Simulation summary

With LDA, we obtain for the (0001) face of hexagonal GaRhZn$_2$ (P6$_3$/mmc) (11.9 Å slab) a N(E) within ~0.2 eV of E$_F$ of 0.490 states/eV per atom.